formula & symmetry & theory & shortest distance from La to its first shell of neighbours [Å] & longest distance from La to its first shell of neighbours [Å] \\
\hline
La$_{6}$As$_{2}$SbBi$_{3}$ & C2/m, no. 12 & r2SCAN meta-GGA & 3.128 & 3.335 \\
La$_{6}$Sb$_{3}$Se$_{2}$S & C2/m, no. 12 & r2SCAN meta-GGA & 3.089 & 3.219 \\